Q: What does PBEsol give for F at the [1-10]-tilt Σ11 (113) symmetric grain boundary in fcc Cu (solute concentration per unit boundary area: 1.18 nm⁻²) (remark: the same calculation in r2SCAN missed its lab check)?
A: The minimum segregation energy over all sites, relative to the most stable bulk Cu site (negative if bound) is -0.43 eV.